DFT results

When the (111) surface plane of Os$_4$Sc$_2$TaZr [P4/mmm, no. 123] is calculated with r2SCAN meta-GGA, the work function is 4.0 eV.
We ran r2SCAN meta-GGA on the (0001) surface of In2Ti4N3 [R-3m] and found that its work function is 3.9 eV.
When the (201) surface plane of AlCaPd$_4$ [Cmmm, no. 65] is calculated with r2SCAN meta-GGA, the work function is 4.2 eV.
When the (21$\bar{3}$4) surface plane of Ru$_7$ScTi$_6$ [R$\bar{3}$, no. 148] is calculated with r2SCAN meta-GGA, the work function is 3.7 eV.